DFT results

## ScV$_2$Al$_4$ in I4/mmm
DFT-r2SCAN results
reflectance (450 nm): 48 %
reflectance (550 nm): 57 %
reflectance (633 nm): 52 %
reflectance (650 nm): 53 %

## Pd5AgBi2 in I4/mmm
DFT-r2SCAN results
reflectance (450 nm): 58 %
reflectance (550 nm): 61 %
reflectance (633 nm): 62 %
reflectance (650 nm): 62 %